First-principles data

At the r2SCAN+rVV10 level, MoO2Cl2 adsorbed on a full inhibitor layer of 1,2-ethanedithiol (bound by ethanedithiol → C2H5S2* + ½ H2; 3.4 per nm²), less one molecule per cell, on clean TiN(100) (A = 1.78 nm² per cell) (remark: the reference layer relaxed to a lower form) shows a smallest separation between an Mo atom of the molecule and an S atom of an inhibitor of 2.55 Å, a nearest-neighbour distance from the molecule's O to surface Ti of 1.92 Å, a height of the precursor's Mo relative to the undisturbed layer's topmost non-H atom of -0.8 Å and a net Bader charge of the adsorbed molecule of -1.35 e.